First-principles data

Task: estimate the MACE-MPA-0 (machine-learned potential) result for Ga₃CuIn₂O₆ (C2/m).
Answer: lowest q = 0 optical phonon frequency ν_opt (minus sign if imaginary) 56.12 cm^-1

Task: estimate the DFT-PBEsol result for RuRhP (F-43m).
Answer: lowest q = 0 optical phonon frequency ν_opt (minus sign if imaginary) 219.0 cm^-1, electron-phonon coupling strength λ 0.505 and electronic MFP λe (T = 300 K) 5.412 nm

Q: What does CHGNet 0.3.0 (machine-learned potential) give for B1 ZrC (+1% uniaxial strain along [111])?
A: The lowest q = 0 optical phonon frequency ν_opt (minus sign if imaginary) is 248.3 cm^-1.

Q: What does HSE12 give for GeTiO4 (Cc)?
A: The lowest q = 0 optical phonon frequency ν_opt (minus sign if imaginary) is 11.40 cm^-1.